Calculated properties

We ran PET-OMat-S (machine-learned potential) on Cu5W [Amm2, no. 38] ((100) plane strained biaxially by -4.5%) and found that its strain energy E_s is 62.74 meV/atom and its average in-plane stress (tensile positive) is -19.83 GPa.

We ran WC on BaNiCu2 [R3m] (remark: doubtful: it includes the strain energy of another functional's geometry) and found that its formation energy from the elements is -0.02 eV atom⁻¹.

We ran PBEsol on Cu5Hg [Cmmm] (remark: without LO-TO splitting) and found that its maximum zone-center phonon frequency (no LO-TO splitting) is 220 cm^-1.

When Pt2SrBaO6 [P3m1, no. 156] is calculated with SevenNet-l3i5 (machine-learned potential), the cell volume per atom is 15.8 Å3/atom.

We ran PET-MAD-S 1.6 (machine-learned potential) on AgRaSF [P4/nmm, no. 129] and found that its bulk elastic modulus is 50 GPa.

We ran MACE-MPA-0 (machine-learned potential) on Co3CuAl4 [P4/mmm] (+1.2% uniaxial strain along [100]) and found that its strain energy E_s is 0.864 meV/atom and its uniaxial tensile stress (negative in compression) is 1.906 GPa.

We ran r2SCAN+D3(BJ) on C4H12I4N2 [P-1, no. 2] (external pressure of 3 GPa) and found that its hole effective mass m_h* harmonically averaged over directions is 1.190 m_e.

When Sc4AsSe3 [I4/mmm] is calculated with BEEF-vdW, the cell volume per atom is 20.9 Å3/atom.